- orthorhombic Sc₃HfRh₂ intermetallic [Pmc2₁]: r2SCAN meta-GGA E_f -0.68 eV/atom